DFT results

[rVV10] HfMo2O8 (hafnium molybdate) (P-3m1) (remark: doubtful: it relaxed to a cell whose proportions differ from the given one's by over 8%): CBM effective mass = 0.93 mₑ
[r²SCAN+rVV10] Cd2O6SbY (R3): CBM effective mass = 0.30 mₑ
[PBEsol] AsO8VY2 (I-4m2): CBM effective mass = 2.13 mₑ
[MS-PBEl] Cs2S4ScY (P-3m1): CBM effective mass = 0.68 mₑ
[r2SCAN] CsH2PtRb (R3m): CBM effective mass = 0.70 mₑ
[r2SCAN] K4OPd2S5 (Cm): CBM effective mass = 3.22 mₑ
[HSE06] CaMgO6WZn (R3): CBM effective mass = 1.91 mₑ
[PBEsol] Fe2Li3Nb3OsSn3 (Imm2) (remark: doubtful): CBM effective mass = 0.39 mₑ
[AM05] GaOSe2Y (P4/nmm): CBM effective mass = 0.77 mₑ
[PBEsol] ordered Si0.1Ge0.9 (I-4m2) (remark: doubtful: the gap is so narrow that the bands may be inverted): CBM effective mass = 0.12 mₑ
[HSE06] ordered Mg0.8Zn0.2Se (I4/m): CBM effective mass = 0.30 mₑ
[rVV10] Br2I4Li2Te (C2) (remark: doubtful): CBM effective mass = 0.36 mₑ
[r²SCAN+rVV10] BiNbO4 (bismuth niobate) (I41/a): CBM effective mass = 1.00 mₑ
[r2SCAN] ScGaIn2S6 (Pm): CBM effective mass = 0.43 mₑ
[r2SCAN] Cd2P3SbSi2 (C2): CBM effective mass = 0.23 mₑ
[LDA] MgZn3Se4 (P-43m): CBM effective mass = 0.11 mₑ
[r2SCAN] Sr2TeH2 (I4/mmm) (remark: doubtful): CBM effective mass = 0.42 mₑ
[mTASK] H6InNaRu (P312): CBM effective mass = 0.73 mₑ
[r2SCAN] AlIn3P2Sb2 (Cm): CBM effective mass = 0.07 mₑ
[TASK] MgGeN2 (magnesium germanium nitride) (R-3m): CBM effective mass = 0.44 mₑ
[OFR2] CaCdCl2F2 (P2/m): CBM effective mass = 0.50 mₑ
[HSE06] K2NaN9 (C2/m): CBM effective mass = 1.06 mₑ
[r2SCAN] GaOPS3 (P1) (remark: doubtful): CBM effective mass = 0.79 mₑ
[PBEsol] SrPbO3 (strontium plumbate) (R-3): CBM effective mass = 0.35 mₑ